HSE06 run on Zr2Ni2Sb (P4/mbm), (100) surface, 10.2 Å film finished: density of states within about 0.2 eV of the Fermi energy = 0.441 states/eV per atom
r²SCAN run on V2Co2Au(100) slab (No. 127), 13.6 Å slab finished: density of states within about 0.2 eV of the Fermi energy = 1.201 states/eV per atom
LDA run on alpha-VIr(100) slab (No. 65), 11.5 Å slab finished: density of states within about 0.2 eV of the Fermi energy = 1.146 states/eV per atom
r²SCAN run on Cu3Al(11-20) slab (No. 156), 5.3 Å slab finished: density of states within about 0.2 eV of the Fermi energy = 0.384 states/eV per atom
HSE03 run on FePt5(10-10) slab (No. 189), 12.4 Å slab finished: density of states within about 0.2 eV of the Fermi energy = 0.569 states/eV per atom, spin polarization P close to the Fermi level = -46.62 %, maximum local spin moment = 3.811 Bohr magnetons
TM run on WRu5(10-10) slab (No. 189), 12.2 Å slab finished: density of states within about 0.2 eV of the Fermi energy = 1.116 states/eV per atom
HISS run on Ir2ZnGa(110) slab (No. 123), 12.7 Å slab (remark: doubtful) finished: density of states within about 0.2 eV of the Fermi energy = 0.283 states/eV per atom
r²SCAN run on HfCoSi(001) slab (No. 62), 7.0 Å slab finished: density of states within about 0.2 eV of the Fermi energy = 0.903 states/eV per atom
BEEF-vdW run on Ca3ZnAl3Ge2(10-10) slab (No. 189), 6.0 Å slab finished: density of states within about 0.2 eV of the Fermi energy = 0.915 states/eV per atom
HSE06 run on MgYAl (P-62m), (10-10) surface, 6.3 Å film finished: density of states within about 0.2 eV of the Fermi energy = 0.720 states/eV per atom
PBEsol run on Co2Ag2Cu, thin film exposing the (001) face, thickness ≈ 11 Å, indices referred to the ordered cell, In substituted for the outermost Ag finished: density of states within about 0.2 eV of the Fermi energy = 1.128 states/eV per atom, spin polarization P close to the Fermi level = -65.59 %, maximum local spin moment = 1.714 Bohr magnetons
PBEsol run on Zr3TiVN5(010) slab (No. 44), 8.9 Å slab (remark: not the ground state; doubtful) finished: density of states within about 0.2 eV of the Fermi energy = 0.483 states/eV per atom, spin polarization P close to the Fermi level = 2.24 %, maximum local spin moment = 0.814 Bohr magnetons